formula  space group  system  theory  result
Tl4Te3Se  I4/mcm, No. 140  -  r2SCAN+rVV10  volume 31.1 Å³ per atom
GaAlN2  Pna2_1, No. 33  -  HSE06  volume 10.9 Å³ per atom
ZrV2O6  Cm, No. 8  -  r2SCAN+U, with HSE06's ε∞  largest coupling of a longitudinal thickness vibration 5.0 %; largest longitudinal piezoelectric voltage coefficient 41.8 mV m/N; largest harvesting figure e31,f²/ε 10.6 GPa; largest coupling of a shear thickness vibration 12.5 %
(010)-oriented Mg4TeSe3 surface  Pmn2_1, No. 31  -  r²SCAN  ionization energy 6.11 eV
spinel cadmium indium oxide  Fd-3m, No. 227  temperature: 300, mass of: Cd, mass: 200.6  Boltzmann equation in r2SCAN, with Cd's mass set to 200.6  share of the lattice thermal conductivity that is tunnelling between modes at 300 K by the Boltzmann equation in r2SCAN, with one element's mass changed 4.00 %; share of the heat-carrying phonons' scattering that is by four-phonon collisions at 300 K by the Boltzmann equation in r2SCAN, with one element's mass changed 4.6 %; free path beyond which half of the heat is carried at 300 K by the Boltzmann equation in r2SCAN, with one element's mass changed 117.1 nm; lattice thermal conductivity along a at 300 K by the Boltzmann equation in r2SCAN, with one element's mass changed 13.10 W/(m K); lattice thermal conductivity along b at 300 K by the Boltzmann equation in r2SCAN, with one element's mass changed 13.10 W/(m K); lattice thermal conductivity along c at 300 K by the Boltzmann equation in r2SCAN, with one element's mass changed 13.10 W/(m K)
diarsenic pentasulfide (As2S5)  P2_1/c, No. 14  (012) surface plane  r2SCAN+rVV10  surface energy 0.17 J/m²
Sr2Zr7O16  R-3  -  HSE06  formation energy -3.54 eV per atom
cubic perovskite KUO3  -  -  r2SCAN+U  calculated band gap 2.45 eV